{"formula": "orthorhombic HfZr2MoN4", "sg": "Pmmm, no. 47", "xc": "AM05", "density of states within about 0.2 eV of the Fermi level [states/eV per atom]": 0.379}
{"formula": "tetragonal HfTiZn2", "sg": "P4mm, no. 99", "xc": "LDA", "density of states within about 0.2 eV of the Fermi level [states/eV per atom]": 0.695, "mean Fermi velocity [10⁵ m/s]": 3.371}
{"formula": "TaNb3Sn2", "sg": "Amm2", "xc": "PBEsol", "density of states within about 0.2 eV of the Fermi level [states/eV per atom]": 0.481, "shear modulus (Hill average) [GPa]": 87.22, "Young's modulus (Hill average) [GPa]": 223.2, "Poisson's ratio (Hill average)": 0.280, "longitudinal speed of sound in a polycrystal [km/s]": 5.255, "transverse speed of sound in a polycrystal [km/s]": 2.906}
{"formula": "tetragonal Zn5Ag", "sg": "P4/mmm, no. 123", "case": "same cell size and shape as Au5Ag", "xc": "r2SCAN", "density of states within about 0.2 eV of the Fermi level [states/eV per atom]": 0.328, "Drude plasma energy (mean over directions) [eV]": 9.739, "Drude plasma energy (in the basal plane) [eV]": 10.04, "Drude plasma energy (along c) [eV]": 9.112, "resistivity times mean free path, ρλ (mean over directions) [10⁻¹⁶ Ω m²]": 7.557, "resistivity times mean free path, ρλ (in the basal plane) [10⁻¹⁶ Ω m²]": 7.102}
{"formula": "orthorhombic Nb3Ru2Mo", "sg": "Amm2, no. 38", "xc": "r2SCAN+D3(BJ)", "density of states within about 0.2 eV of the Fermi level [states/eV per atom]": 0.765}
{"formula": "Hf3ZrCN3", "sg": "Immm", "xc": "LDA (VWN)", "density of states within about 0.2 eV of the Fermi level [states/eV per atom]": 0.263}
{"formula": "HfRhNiCu", "sg": "Pmmm", "case": "+0.8% biaxial strain in the (001) plane", "xc": "r2SCAN+rVV10", "density of states within about 0.2 eV of the Fermi level [states/eV per atom]": 0.258, "mean Fermi velocity [10⁵ m/s]": 3.189, "energy relative to the unstrained cell [meV/atom]": 1.712, "mean in-plane stress, positive in tension [GPa]": 2.451}
{"formula": "tetragonal FeRh2In", "sg": "P4/mmm, no. 123", "xc": "HSE06", "density of states within about 0.2 eV of the Fermi level [states/eV per atom]": 0.164, "spin polarisation near the Fermi level [%]": 54.23, "largest spin moment on one atom [μB]": 3.746}